{"formula": "cubic Cs2SiF6", "sg": "Fm-3m", "case": "(110) facet, slab thickness = 6.3 Å", "xc": "GGA-PBEsol", "electron affinity [eV]": 1.4}
{"formula": "Ge2PBr", "case": "sheet", "xc": "GGA-PBE", "electron affinity [eV]": 4.3}